formula	symmetry	case	functional	remark	result
IrIn$_{2}$	-	(110)-oriented film, ~9 Å thick, outermost In replaced by Mg	hybrid DFT (HSE06)	doubtful	density of states within about 0.2 eV of the Fermi level 0.379 states/eV per atom
MgCu2In	P63/mmc	(11-20) surface, 10.9 Å film	DFT (PBEsol)	-	surface energy 1.19 J/m²
Ga4AlP3As2	R3m	(11-20) surface, 5.9 Å film	DFT (r2SCAN)	-	surface energy 0.90 J/m²
V$_{4}$ZnC$_{2}$S	#187	neutral antisite carbon on the sulfur sublattice ($\mathrm{C_{S}}$), 32-atom supercell	DFT (LDA)	-	density of states within about 0.4 eV of the Fermi level 0.549 states/eV per atom
Ta2Nb2Ru	C2/m	-	rVV10	-	density of states within about 0.4 eV of the Fermi level 0.637 states/eV per atom
TlCdSb	#62	-	DFT (PBEsol)	-	density of states within about 0.4 eV of the Fermi level 0.162 states/eV per atom
In$_{2}$CuAu$_{3}$Sn$_{3}$	#156	substitutional magnesium on the indium site ($\mathrm{Mg_{In}}$) (4-fold site), 1-in-8 replacement	hybrid DFT (HSE06)	doubtful	substitution energy -0.70 eV
BaLaZnNbO6	P1	-	r²SCAN+D3(BJ)	-	calculated widest gap near the Fermi level 3.633 eV; calculated gap between filled and empty levels 3.633 eV
Sc2HfPd3Ge3	Amm2	neutral Sc-on-Pd antisite (4-fold site), 36-atom cell, from the pure elements	vdW-DF3-opt2	doubtful: it includes the strain energy of another functional's geometry	formation energy 0.63 eV
MgHg2Zn2Te5	Imm2	-	SevenNet-0 (machine-learned potential)	-	formation energy -0.44 eV per atom
HfVMn$_{4}$	#216	substitutional tantalum on the hafnium site ($\mathrm{Ta_{Hf}}$), 1-in-4 replacement	DFT (LDA)	doubtful	net spin moment of the cell 0.027 μB; largest spin moment on one atom 0.002 μB
ZrNbN	P4/nmm	(101) surface, 9.1 Å film	DFT (PBEsol)	-	surface energy 2.75 J/m²
Mg$_{7}$ScRh$_{2}$Ag$_{6}$	#107	-	r²SCAN+rVV10	-	density of states within about 0.4 eV of the Fermi level 0.310 states/eV per atom; energy of mixing from Sc4RhAg3 and Mg4RhAg3 in the P4/mmm structure -28.59 meV/atom
Mg3Zn4O7	C2	neutral Mg vacancy (site 2 of 2), 28-atom cell	AM05	-	net spin moment of the cell 2 μB; largest spin moment on one atom 0.302 μB
AcHO2	P21	(100) surface, 4.2 Å film	MS2	-	electron affinity 1.36 eV
In9Sn2Bi	P4/mmm	-	rMS-RPBEl	-	density of states within about 0.4 eV of the Fermi level 0.500 states/eV per atom
V$_{2}$GaC	#194	substitutional iron on the vanadium site ($\mathrm{Fe_{V}}$), 1-in-16 replacement	r²SCAN+rVV10	doubtful	net spin moment of the cell 2.215 μB
YCuBi2(100) slab	#129	4.5-Å-thick slab	hybrid DFT (HSE06)	-	electron affinity 4.01 eV
Ca$_{4}$Pt$_{3}$	#166	(10-11)-oriented surface, film thickness 8.3 Å	hybrid DFT (HSE06)	-	work function 2.41 eV
Zr3Ir2AuAl3	P-62m	(10-10) surface, 12.6 Å film	DFT (r2SCAN)	-	mean distance to the nearest neighbour 2.651 Å; distance between the film's outermost nuclei 11.06 Å; shortest distance between two atoms 2.570 Å
hexagonal tungsten carbide	#187	substitutional cadmium on the tungsten site ($\mathrm{Cd_{W}}$), 1-in-18 replacement	vdW-DF-cx	-	density of states within about 0.4 eV of the Fermi level 0.234 states/eV per atom
WPt$_{12}$	#204	(001)-oriented surface, film thickness 3.7 Å	BLYP	doubtful: it includes the strain energy of another functional's geometry	surface energy 1.34 J/m²
MgPdO$_{3}$	#148	-	hybrid DFT (HSE06)	-	formation energy -1.36 eV per atom
TiNi$_{5}$Si	#123	-	MS-B86bl	-	density of states within about 0.4 eV of the Fermi level 0.350 states/eV per atom